When rutile TiO2–GeO2 with (110) superlattice ordering (1 and 3 cation planes in turn, stress-free, space group Pmm2, the ideal rutile cell's axes a ≤ b) is calculated with DFT-LDA (remark: not checked against measurements), the lattice parameter a is 4.434 angstrom, the b-axis lattice constant is 4.434 angstrom, the lattice parameter c is 2.875 angstrom and the cell volume divided by the number of formula units is 28.27 Å^3.